{"formula": "ordered AlAs0.5Sb0.5", "sg": "P3m1", "case": "neutral antisite arsenic on the antimony sublattice (As_Sb) (site 3 of 3), 48-atom cell", "xc": "r2SCAN+D4", "calculated largest gap near E_F [eV]": 0.914, "calculated energy separation between the highest filled and lowest empty states [eV]": 0.914}
{"formula": "InMgMn6C2", "sg": "Fm-3m", "xc": "DFT-r2SCAN", "remark": "doubtful", "Voigt–Reuss–Hill shear modulus [GPa]": 84.93, "aggregate Young's modulus Y (VRH) [GPa]": 200.7, "excess enthalpy over a mechanical mixture of Pm-3m Mn3InC and Pm-3m Mn3MgC [meV per atom]": -10.62, "Poisson's ratio (Voigt–Reuss–Hill average)": 0.182, "longitudinal sound velocity v_l (polycrystalline) [km/s]": 6.006, "transverse elastic wave velocity in the polycrystal [km/s]": 3.745}